Simulation summary

orthorhombic Al₄InSbAs₄ (space group Imm2) by AM05 => volume 25.2 Å³/atom